Q: What does r²SCAN give for monoclinic Li₃TlIn₂O₆ (space group C2/m)?
A: The In 5p orbital occupancy per atom is 0.8, the centre of gravity of the occupied In 5p states with respect to the top of the valence band is -2.75 eV, the O 2p orbital occupancy per atom is 5.0 and the centre of gravity of the occupied O 2p states with respect to the top of the valence band is -1.69 eV.

Task: estimate the r²SCAN result for tetragonal La₃Y₄Ag (space group P4/mmm).
Answer: magnetic moment per atom 0.00 μB per atom

Q: What does r2SCAN+rVV10 give for KIn5Cl6 (space group C2/m)?
A: The average QTAIM atomic volume of K is 20.0 Å³, the average QTAIM atomic volume of In is 29.2 Å³ and the average QTAIM atomic volume of Cl is 31.6 Å³.

Q: What does r²SCAN give for tetragonal YTi₂Ge₂ (space group I4/mmm)?
A: The plasma frequency is 3.08 eV, the Fermi-surface rms average of v_F is 4.66 ×10⁵ m/s, the electrical resistivity times electron MFP is 24.5 ×10⁻¹⁶ Ω m², the min. plasma freq. is 2.54 eV, the Drude plasma energy (maximum over directions) is 3.32 eV and the best-axis ρλ is 21.3 ×10⁻¹⁶ Ω m².

Q: What does r²SCAN give for rhombohedral KPrO₂ (space group R-3m)?
A: The average QTAIM atomic volume of K is 19.7 Å³, the average QTAIM atomic volume of Pr is 18.1 Å³ and the average QTAIM atomic volume of O is 17.4 Å³.

Task: estimate the r2SCAN+rVV10 result for CsNaPo (space group P4/nmm).
Answer: effective hole mass parallel to the ab plane 0.98 m_e and hole effective mass along the c axis 4.1 m_e

Q: What does r²SCAN give for orthorhombic LaCoGe (space group Pnma)?
A: The average QTAIM atomic volume of La is 21.5 Å³, the average QTAIM atomic volume of Co is 15.6 Å³ and the average QTAIM atomic volume of Ge is 21.9 Å³.

Task: estimate the r2SCAN+U shifted to the HSE06 gap result for monoclinic LiCo₂O₄ (space group C2/c).
Answer: refractive index n for 589 nm light polarised at 10° to the c axis 2.63, refractive index at 589 nm for light polarized at 34° to a 2.81 and index of refraction along b at a wavelength of 589 nm 2.87

Q: What does r²SCAN give for orthorhombic Ba₂Pd₅Au₅ (space group Pmmm)?
A: The imaginary dielectric function ε_2 (interband only) at 0.5 eV is 12, the imaginary dielectric function ε_2 (interband only) at 0.75 eV is 17, the imaginary dielectric function ε_2 (interband only) at 1 eV is 19, the imaginary dielectric function ε_2 (interband only) at 1.25 eV is 19, the imaginary dielectric function ε_2 (interband only) at 1.5 eV is 21 and the imaginary dielectric function ε_2 (interband only) at 2 eV is 20.

Task: estimate the r²SCAN result for Y2IrCu3Ge4 (space group P-4m2).
Answer: yttrium 4d density of states at the Fermi energy per eV per yttrium atom 0.50, iridium 5d density of states at the Fermi energy per eV per iridium atom 0.60, copper 3d density of states at the Fermi energy per eV per copper atom 0.11, germanium 4s density of states at the Fermi energy per eV per germanium atom 0.053 and germanium 4p density of states at the Fermi energy per eV per germanium atom 0.26

Q: What does r²SCAN give for Rb2MoO2F4 (space group Cmc21)?
A: The E_hull is 0.0 meV per atom, the atomization energy per atom is 4.61 eV atom⁻¹ and the density is 4.15 g cm⁻³.

Task: estimate the r²SCAN result for tetragonal ScMg₂Zr (space group P4mm).
Answer: abs(C_Q) for Zr 17.2 MHz and highest nuclear quadrupole resonance frequency of zirconium 5.15 MHz